Calculated properties

Task: estimate the r2SCAN result for a neutral manganese antisite on the magnesium site in MnMgLi2F6 [#146] (40-atom host supercell, chemical potentials taken from the elemental phases).
Answer: formation enthalpy 2.88 eV

Task: estimate the MS-PBEl result for the neutral calcium vacancy (12-fold site) in AgCa5 [#12] (calcium-rich, 36 atoms/cell) (remark: doubtful: it includes the strain energy of another functional's geometry).
Answer: formation enthalpy 0.93 eV

Task: estimate the PBEsol result for the neutral phosphorus vacancy in Li5PS [#123] (56-atom host supercell, chemical potentials taken from the elemental phases).
Answer: formation enthalpy 4.14 eV

Task: estimate the r2SCAN result for the neutral boron vacancy in Al3Ru4B2 [#123] (36-atom host supercell, chemical potentials taken from the elemental phases).
Answer: formation enthalpy 1.69 eV

Q: What does MS-PBEl give for the neutral manganese vacancy in InMnV6 [#200] (32-atom host supercell, chemical potentials taken from the elemental phases) (remark: doubtful: it includes the strain energy of another functional's geometry)?
A: The formation enthalpy is 3.33 eV.

Q: What does PBEsol give for a neutral Mg-on-Sr antisite (8-fold site) in Sr4Mg3Al [P4/mmm] (32-atom cell, from the pure elements)?
A: The formation enthalpy is 0.43 eV.

Q: What does mBEEF give for a neutral interstitial copper atom in ReIn6O12 [#148] (38-atom host supercell, chemical potentials taken from the elemental phases) (remark: doubtful: it includes the strain energy of another functional's geometry)?
A: The formation enthalpy is 2.78 eV.

Q: What does r2SCAN give for the neutral uranium vacancy in U2AsN2 [#164] (30-atom host supercell, chemical potentials taken from the elemental phases)?
A: The formation enthalpy is 6.12 eV.

Q: What does SG4 give for the neutral gallium vacancy (4-fold site) in Ga3CuIr4La2 [#115] (30-atom host supercell, chemical potentials taken from the elemental phases) (remark: doubtful: it includes the strain energy of another functional's geometry)?
A: The formation enthalpy is 3.15 eV.

Task: estimate the PBEsol result for the neutral nickel vacancy in Ni3Mg2As [#166] (24-atom host supercell, chemical potentials taken from the elemental phases).
Answer: formation enthalpy 1.20 eV

Q: What does PBEsol give for a neutral O vacancy (site 2 of 5) in Tl2Se2O5 [P1] (27-atom cell, from the pure elements)?
A: The formation enthalpy is 1.87 eV.

Q: What does PET-MAD-S 1.6 (machine-learned potential) give for the neutral chromium vacancy (8-fold site) in Cr5Mo4 [#139] (molybdenum-rich, 27 atoms/cell)?
A: The formation enthalpy is 2.99 eV.

Task: estimate the HSE06 result for the neutral chlorine vacancy (site 2 of 2) in molybdenum dichloride dioxide [#9] (30-atom host supercell, chemical potentials taken from the elemental phases) (remark: doubtful: it includes the strain energy of another functional's geometry).
Answer: formation enthalpy 1.22 eV

Q: What does MACE-MPA-0 (machine-learned potential) give for a neutral gallium interstitial in GaZn3Sr4 [#25] (32-atom host supercell, chemical potentials taken from the elemental phases) (remark: doubtful: it relaxed to a cell whose proportions differ from the given one's by over 8%)?
A: The formation enthalpy is 0.32 eV.

Task: estimate the PET-OMat-S (machine-learned potential) result for a neutral Zn vacancy in Ca2RhZn3 [R-3m] (24-atom cell, from the pure elements).
Answer: formation enthalpy 1.22 eV

Q: What does r2SCAN give for a neutral Pd vacancy (site 5 of 5) in CrPd14Te [P4/mmm] (32-atom cell, from the pure elements) (remark: doubtful: it includes the strain energy of another functional's geometry)?
A: The formation enthalpy is 0.82 eV.